Computed values

Mo5 cluster adsorbed on clean TiC(100), most stable cluster geometry obtained, surface reaction not included by RPBE (remark: the same calculation in r2SCAN+rVV10 missed its lab check) -> E$_{b}$ = [n E$_{adatom}$/slab − E$_{cluster}$/slab − (n − 1) E$_{slab}$]/n 1.07 eV, energy required to detach a single atom from the cluster onto the bare surface as an isolated adatom 0.81 eV, formation energy per atom with respect to bulk metal 1.42 eV, per-atom atomisation energy of the adsorbed cluster into gas-phase atoms, leaving the clean slab 4.23 eV
Cu_2 on unpassivated Si(100) p(2×2) (buckled-dimer reconstruction), most stable cluster geometry obtained, surface reaction not included by HSE06+D3(BJ)//r2SCAN+rVV10 (remark: the same calculation in r2SCAN+rVV10 missed its lab check; may include a change of the surface itself; the program warned about an electronic state) -> E$_{b}$ = [n E$_{adatom}$/slab − E$_{cluster}$/slab − (n − 1) E$_{slab}$]/n 0.18 eV, energy required to detach a single atom from the cluster onto the bare surface as an isolated adatom 0.36 eV, per-atom atomisation energy of the adsorbed cluster into gas-phase atoms, leaving the clean slab 3.04 eV
supported Co_2 cluster on 1L PtSe$_{2}$ (1T polytype), most stable cluster geometry obtained, surface reaction not included by PBEsol (remark: the same calculation in r2SCAN+rVV10 missed its lab check; rests on an intact structure that is metastable against reacting with the surface) -> E$_{b}$ = [n E$_{adatom}$/slab − E$_{cluster}$/slab − (n − 1) E$_{slab}$]/n 0.15 eV, energy required to detach a single atom from the cluster onto the bare surface as an isolated adatom 0.29 eV, formation energy per atom with respect to bulk metal 2.60 eV, per-atom atomisation energy of the adsorbed cluster into gas-phase atoms, leaving the clean slab 3.22 eV
2-atom molybdenum nucleus on clean TiN(111) (Ti-terminated), most stable cluster geometry obtained, surface reaction not included by PBEsol (remark: the same calculation in r2SCAN+rVV10 missed its lab check; includes a change of the slab's own moment; the program warned about an electronic state; the slab's magnetism may be an artefact) -> E$_{b}$ = [n E$_{adatom}$/slab − E$_{cluster}$/slab − (n − 1) E$_{slab}$]/n 0.80 eV, energy required to detach a single atom from the cluster onto the bare surface as an isolated adatom 1.59 eV, formation energy per atom with respect to bulk metal 1.26 eV, per-atom atomisation energy of the adsorbed cluster into gas-phase atoms, leaving the clean slab 5.86 eV
nickel cluster containing 3 atoms, supported on copper(100), most stable cluster geometry obtained, surface reaction not included by RPBE (remark: the same calculation in r2SCAN+rVV10 missed its lab check) -> E$_{b}$ = [n E$_{adatom}$/slab − E$_{cluster}$/slab − (n − 1) E$_{slab}$]/n 0.29 eV, energy required to detach a single atom from the cluster onto the bare surface as an isolated adatom 0.43 eV, formation energy per atom with respect to bulk metal 0.88 eV, per-atom atomisation energy of the adsorbed cluster into gas-phase atoms, leaving the clean slab 3.25 eV
supported Ni_4 cluster on 1L HfS$_{2}$ (1T polytype), most stable cluster geometry obtained, surface reaction not included by r2SCAN+rVV10 (remark: this method missed its lab check) -> E$_{b}$ = [n E$_{adatom}$/slab − E$_{cluster}$/slab − (n − 1) E$_{slab}$]/n -0.36 eV, energy required to detach a single atom from the cluster onto the bare surface as an isolated adatom -0.47 eV, formation energy per atom with respect to bulk metal 0.99 eV, per-atom atomisation energy of the adsorbed cluster into gas-phase atoms, leaving the clean slab 3.86 eV, energy to split into supported clusters of 2 and 2 atoms 0.19 eV
aluminum cluster containing 3 atoms, supported on iridium(111), most stable cluster geometry obtained, surface reaction not included by RPBE (remark: the same calculation in r2SCAN+rVV10 missed its lab check) -> E$_{b}$ = [n E$_{adatom}$/slab − E$_{cluster}$/slab − (n − 1) E$_{slab}$]/n 0.17 eV, energy required to detach a single atom from the cluster onto the bare surface as an isolated adatom 0.43 eV, formation energy per atom with respect to bulk metal -0.96 eV, per-atom atomisation energy of the adsorbed cluster into gas-phase atoms, leaving the clean slab 4.11 eV
Rh_4 cluster on α-cristobalite SiO$_{2}$(101) with 4.9 single silanols per nm², most stable cluster geometry obtained, surface reaction not included by rev-vdW-DF2 (remark: the same calculation in r2SCAN+rVV10 missed its lab check; may include a change of the surface itself; rests on an intact structure that is metastable against reacting with the surface) -> E$_{b}$ = [n E$_{adatom}$/slab − E$_{cluster}$/slab − (n − 1) E$_{slab}$]/n 1.74 eV, energy required to detach a single atom from the cluster onto the bare surface as an isolated adatom 2.79 eV, formation energy per atom with respect to bulk metal 2.94 eV, per-atom atomisation energy of the adsorbed cluster into gas-phase atoms, leaving the clean slab 3.17 eV, energy to split into supported clusters of 2 and 2 atoms 3.72 eV
5-atom gold nucleus on clean WC(0001) (W-terminated), most stable cluster geometry obtained, surface reaction not included by RPBE (remark: the same calculation in r2SCAN+rVV10 missed its lab check; a larger cell may hold a lower, longer shape) -> E$_{b}$ = [n E$_{adatom}$/slab − E$_{cluster}$/slab − (n − 1) E$_{slab}$]/n -0.06 eV, energy required to detach a single atom from the cluster onto the bare surface as an isolated adatom -0.09 eV, formation energy per atom with respect to bulk metal -0.52 eV, per-atom atomisation energy of the adsorbed cluster into gas-phase atoms, leaving the clean slab 2.97 eV, energy to split into supported clusters of 3 and 2 atoms -0.02 eV
a 6-atom Pt cluster on graphene, lowest form found, unreacted with the surface by r2SCAN+rVV10 (remark: this method missed its lab check) -> E$_{b}$ = [n E$_{adatom}$/slab − E$_{cluster}$/slab − (n − 1) E$_{slab}$]/n 1.97 eV, energy required to detach a single atom from the cluster onto the bare surface as an isolated adatom 2.93 eV, formation energy per atom with respect to bulk metal 2.40 eV, per-atom atomisation energy of the adsorbed cluster into gas-phase atoms, leaving the clean slab 3.71 eV, energy to split into supported clusters of 4 and 2 atoms 3.95 eV, energy to split into supported clusters of 3 and 3 atoms 3.65 eV
molybdenum cluster containing 6 atoms, supported on platinum(111), most stable cluster geometry obtained, surface reaction not included by r2SCAN+rVV10 (remark: this method missed its lab check; rests on an intact structure that is metastable against reacting with the surface; the program warned about an electronic state) -> E$_{b}$ = [n E$_{adatom}$/slab − E$_{cluster}$/slab − (n − 1) E$_{slab}$]/n 0.51 eV, energy required to detach a single atom from the cluster onto the bare surface as an isolated adatom 0.75 eV, formation energy per atom with respect to bulk metal 0.97 eV, per-atom atomisation energy of the adsorbed cluster into gas-phase atoms, leaving the clean slab 5.01 eV, energy to split into supported clusters of 4 and 2 atoms 0.81 eV, energy to split into supported clusters of 3 and 3 atoms 0.42 eV
a 4-atom Pd cluster on Co(0001), lowest form found, unreacted with the surface by r2SCAN+rVV10 (remark: this method missed its lab check) -> E$_{b}$ = [n E$_{adatom}$/slab − E$_{cluster}$/slab − (n − 1) E$_{slab}$]/n 0.28 eV, energy required to detach a single atom from the cluster onto the bare surface as an isolated adatom 0.32 eV, per-atom atomisation energy of the adsorbed cluster into gas-phase atoms, leaving the clean slab 4.17 eV, energy to split into supported clusters of 2 and 2 atoms 0.50 eV
Mo3 cluster adsorbed on monolayer WS$_{2}$, most stable cluster geometry obtained, surface reaction not included by r2SCAN+rVV10 (remark: this method missed its lab check) -> E$_{b}$ = [n E$_{adatom}$/slab − E$_{cluster}$/slab − (n − 1) E$_{slab}$]/n 1.49 eV, energy required to detach a single atom from the cluster onto the bare surface as an isolated adatom 2.29 eV, formation energy per atom with respect to bulk metal 3.68 eV, per-atom atomisation energy of the adsorbed cluster into gas-phase atoms, leaving the clean slab 2.30 eV
2-atom Ru cluster on bare C54-TiSi2(001), most stable structure found, including reactions with the surface by PBEsol (remark: the same calculation in r2SCAN+rVV10 missed its lab check; may include a change of the surface itself; it reacts with the surface, and a lower structure may well be missing; the thin slab distorts; the surface is metastable, as it has a lower form) -> E$_{b}$ = [n E$_{adatom}$/slab − E$_{cluster}$/slab − (n − 1) E$_{slab}$]/n -0.36 eV, formation energy per atom with respect to bulk metal -0.11 eV, per-atom atomisation energy of the adsorbed cluster into gas-phase atoms, leaving the clean slab 7.87 eV
Bi_2/θ-TaN(0001)-Ta (clean surface, Ta-terminated), most stable cluster geometry obtained, surface reaction not included by r2SCAN+rVV10 (remark: this method missed its lab check; the program warned about an electronic state; the slab's magnetism may be an artefact; a cluster changed between flat and heaped in this method) -> E$_{b}$ = [n E$_{adatom}$/slab − E$_{cluster}$/slab − (n − 1) E$_{slab}$]/n -0.16 eV, energy required to detach a single atom from the cluster onto the bare surface as an isolated adatom -0.32 eV, per-atom atomisation energy of the adsorbed cluster into gas-phase atoms, leaving the clean slab 4.52 eV
W5 cluster adsorbed on clean AlN(10$\bar{1}$0), most stable cluster geometry obtained, surface reaction not included by r2SCAN+rVV10 (remark: this method missed its lab check; a larger cell may hold a lower, longer shape) -> E$_{b}$ = [n E$_{adatom}$/slab − E$_{cluster}$/slab − (n − 1) E$_{slab}$]/n 2.28 eV, energy required to detach a single atom from the cluster onto the bare surface as an isolated adatom 3.27 eV, formation energy per atom with respect to bulk metal 2.79 eV, per-atom atomisation energy of the adsorbed cluster into gas-phase atoms, leaving the clean slab 5.56 eV, energy to split into supported clusters of 3 and 2 atoms 2.89 eV
Ru_2/α-MoO$_{3}$(010) (clean surface), most stable cluster geometry obtained, surface reaction not included by rev-vdW-DF2 (remark: the same calculation in r2SCAN+rVV10 missed its lab check) -> E$_{b}$ = [n E$_{adatom}$/slab − E$_{cluster}$/slab − (n − 1) E$_{slab}$]/n 0.75 eV, energy required to detach a single atom from the cluster onto the bare surface as an isolated adatom 1.51 eV, formation energy per atom with respect to bulk metal 2.21 eV, per-atom atomisation energy of the adsorbed cluster into gas-phase atoms, leaving the clean slab 4.95 eV
a 4-atom Ag cluster on bare GaN(10-10), lowest form found, unreacted with the surface by r2SCAN+rVV10 (remark: this method missed its lab check) -> E$_{b}$ = [n E$_{adatom}$/slab − E$_{cluster}$/slab − (n − 1) E$_{slab}$]/n 0.65 eV, energy required to detach a single atom from the cluster onto the bare surface as an isolated adatom 0.86 eV, formation energy per atom with respect to bulk metal 0.83 eV, per-atom atomisation energy of the adsorbed cluster into gas-phase atoms, leaving the clean slab 2.35 eV, energy to split into supported clusters of 2 and 2 atoms 0.53 eV
a 2-atom Cu cluster on bare monoclinic HfO2(-111), lowest form found, unreacted with the surface by rev-vdW-DF2 (remark: the same calculation in r2SCAN+rVV10 missed its lab check) -> E$_{b}$ = [n E$_{adatom}$/slab − E$_{cluster}$/slab − (n − 1) E$_{slab}$]/n 0.89 eV, energy required to detach a single atom from the cluster onto the bare surface as an isolated adatom 1.79 eV, formation energy per atom with respect to bulk metal 1.44 eV, per-atom atomisation energy of the adsorbed cluster into gas-phase atoms, leaving the clean slab 2.16 eV
cluster of 6 Pd atoms on the clean β-Mo$_{2}$N(001) surface, most stable cluster geometry obtained, surface reaction not included by r2SCAN+rVV10 (remark: this method missed its lab check; the slab's magnetism may be an artefact) -> E$_{b}$ = [n E$_{adatom}$/slab − E$_{cluster}$/slab − (n − 1) E$_{slab}$]/n -0.04 eV, energy required to detach a single atom from the cluster onto the bare surface as an isolated adatom -0.64 eV, per-atom atomisation energy of the adsorbed cluster into gas-phase atoms, leaving the clean slab 4.35 eV, energy to split into supported clusters of 3 and 3 atoms 0.79 eV
iridium cluster containing 5 atoms, supported on titanium(0001), most stable cluster geometry obtained, surface reaction not included by r2SCAN+rVV10 (remark: this method missed its lab check; a larger cell may hold a lower, longer shape; the slab's magnetism may be an artefact) -> E$_{b}$ = [n E$_{adatom}$/slab − E$_{cluster}$/slab − (n − 1) E$_{slab}$]/n 0.21 eV, energy required to detach a single atom from the cluster onto the bare surface as an isolated adatom 0.33 eV, formation energy per atom with respect to bulk metal -0.67 eV, per-atom atomisation energy of the adsorbed cluster into gas-phase atoms, leaving the clean slab 8.25 eV, energy to split into supported clusters of 3 and 2 atoms 0.51 eV
a 6-atom Cu cluster on monolayer MoS2, lowest form found, unreacted with the surface by rev-vdW-DF2 (remark: the same calculation in r2SCAN+rVV10 missed its lab check) -> E$_{b}$ = [n E$_{adatom}$/slab − E$_{cluster}$/slab − (n − 1) E$_{slab}$]/n 0.95 eV, energy required to detach a single atom from the cluster onto the bare surface as an isolated adatom 1.72 eV, formation energy per atom with respect to bulk metal 1.25 eV, per-atom atomisation energy of the adsorbed cluster into gas-phase atoms, leaving the clean slab 2.35 eV, energy to split into supported clusters of 4 and 2 atoms 2.14 eV, energy to split into supported clusters of 3 and 3 atoms 2.38 eV
In_3/α-Al$_{2}$O$_{3}$(0001) (clean surface), most stable cluster geometry obtained, surface reaction not included by rev-vdW-DF2 (remark: the same calculation in r2SCAN+rVV10 missed its lab check; the flat form isn't level) -> E$_{b}$ = [n E$_{adatom}$/slab − E$_{cluster}$/slab − (n − 1) E$_{slab}$]/n 0.26 eV, energy required to detach a single atom from the cluster onto the bare surface as an isolated adatom 0.08 eV, per-atom atomisation energy of the adsorbed cluster into gas-phase atoms, leaving the clean slab 1.85 eV
Ti_2 cluster on the clean wurtzite ZnO(10$\bar{1}$0) surface, most stable structure found, including reactions with the surface by rev-vdW-DF2 (remark: the same calculation in r2SCAN+rVV10 missed its lab check; may include a change of the surface itself; it reacts with the surface, and a lower structure may well be missing) -> E$_{b}$ = [n E$_{adatom}$/slab − E$_{cluster}$/slab − (n − 1) E$_{slab}$]/n 0.26 eV, formation energy per atom with respect to bulk metal -2.57 eV, per-atom atomisation energy of the adsorbed cluster into gas-phase atoms, leaving the clean slab 7.95 eV